| Compound | Space group | Functional | Remark | Magnetization M [μ_B/atom] |
|---|---|---|---|---|
| MgGe2B12 | C2/m | r2SCAN+rVV10 | - | 0.00 |
| indium nitride (InN) | R3m | r²SCAN | - | 0.00 |
| B2 RuSi | - | r²SCAN | - | 0.00 |
| Cs2Hg2ZnSnSb4 | P3m1 | HSE | - | 0.00 |
| MgTeO4 | Cmmm | r²SCAN | - | 0.00 |
| baddeleyite-type TaON | - | r2SCANh | - | 0.00 |
| Al32O47 | C2 | r²SCAN | - | 0.00 |
| Dy2Ge6Se9 | P-31m | r2SCAN+rVV10 | 4f moments left out | 0.00 |
| Cd6TeO6F6 | R-3 | r²SCAN | - | 0.00 |
| titanium beryllium silicide (Ti4Be5Si3) | P2 | r²SCAN | - | 0.00 |
| silver cadmium gallium telluride (Ag3Cd3Ga4Te10) | R32 | r2SCAN+rVV10 | - | 0.00 |
| Sm3Au3Bi4 intermetallic | I-43d | r²SCAN | 4f moments left out | 0.00 |
| gold iodide (AuI) | Cmcm | r2SCAN+D4 | - | 0.00 |
| PoS2 | P-3m1 | vdW-DF-cx | - | 0.00 |
| cesium sodium tin antimonide (CsNaSn2Sb2) | R3m | r2SCAN+rVV10 | - | 0.00 |
| Ca3Sc2Ge3O12 | Ia-3d | r²SCAN | - | 0.00 |
| cadmium antimonide (CdSb2) | I4122 | r2SCAN+rVV10 | - | 0.00 |
| sodium gadolinium yttrium selenide (Na2GdYSe4) | R-3m | r²SCAN | - | 0.00 |
| CuSc2InS4 | R3m | r²SCAN | - | 0.00 |
| aluminum carbide (Al6C5) | R-3c | HSE | - | 0.00 |
| Cu2ZnTiS4 | P-42m | HSEsol | - | 0.00 |
| As2Se3 | R-3 | r2SCAN+rVV10 | - | 0.00 |
| strontium zirconium nitride (SrZr2N3) | P-3m1 | r2SCAN+rVV10 | - | 0.00 |
| NF3 | Fd-3 | rev-vdW-DF2 | - | 0.00 |
| potassium mercury cadmium telluride (K2Hg2Cd4Te7) | P42nm | HSE | - | 0.00 |
| yttrium tungsten carbide (YWC2) | Pnma | r²SCAN | - | 0.00 |
| (NF3)(CF4) | P21/c | HSE06+D3 | - | 0.00 |
| PdHgTl2 | P42/mnm | r²SCAN | - | 0.00 |
| molybdenum oxide (MoO3) | Pbcm | r2SCAN+U | - | 0.00 |
| TiO | I4/mmm | r2SCAN+U | the magnetic order is undecided | 0.00 |
| CsCuZnTiSe4 | P2 | HSEsol | - | 0.00 |
| AgGe2P3 | Cmc21 | r²SCAN | - | 0.00 |